Computed values

optB88-vdW//rev-vdW-DF2 run on the reaction NH3* → NH2* + H* on Mo(110) precovered with 4.5 N(CH3)2 per nm², 1.12 nm² cell (remark: the same calculation in rev-vdW-DF2 missed its lab check on clean surfaces' barriers; the barrier may be too high, as the path starts above the reactants' lowest state; the layer rearranges into a higher form than its reference, and a lower one may exist; any barrier to entering the layer is left out) finished: apparent activation barrier, referenced to the gas-phase reactant = 0.19 eV
RPBE//rev-vdW-DF2 run on *SiH4 → *SiH3 + *H on Ru(0001) predosed with silicon to 11.8 atoms nm⁻², 1.02 nm² cell (remark: the layer has a lower arrangement that the search missed) finished: apparent activation barrier, referenced to the gas-phase reactant = 0.42 eV